DFT results

- PbCd3TeSSe2 (space group Cm, no. 8): GGA-PBEsol average ε_∞ 8.636, orientationally averaged refractive index in the long-wavelength limit 2.939
- ordered Ba0.5Sr0.5O2 (space group Cmmm, no. 65): GGA-PBEsol average ε_∞ 3.530, orientationally averaged refractive index in the long-wavelength limit 1.879
- Li2Ca2PAs (space group P-6m2, no. 187): HLE16 average ε_∞ 7.604, orientationally averaged refractive index in the long-wavelength limit 2.757
- NaBiTe2 (space group R-3m, no. 166): r²SCAN average ε_∞ 11.86, orientationally averaged refractive index in the long-wavelength limit 3.443
- Ag2ZnSiTe4 (space group I-4, no. 82): GGA-PBEsol (remark: doubtful) average ε_∞ 11.64, orientationally averaged refractive index in the long-wavelength limit 3.411
- PbZn3SSe3 (space group Pmm2), on the lattice of PbCd3SSe3: GGA-PBEsol (remark: doubtful) average ε_∞ 7.762, orientationally averaged refractive index in the long-wavelength limit 2.786
- Mg2GeZn2O5 (space group R3m): GGA-PBEsol (remark: doubtful) average ε_∞ 5.432, orientationally averaged refractive index in the long-wavelength limit 2.331
- ScAlN2 (space group I41/amd), -3% biaxial strain in the (110) plane: GGA-PBEsol (remark: doubtful) average ε_∞ 8.090, orientationally averaged refractive index in the long-wavelength limit 2.844